Simulation summary

Within DFT (r2SCAN), NbVGe4 (space group C2/m, #12) is found to have a mean distance between the niobium site and the 10 closest atoms of 2.765 Å. Within DFT (r2SCAN), NbTiGeSi3 (space group C2) is found to have a mean distance between the niobium site and the 10 closest atoms of 2.725 Å.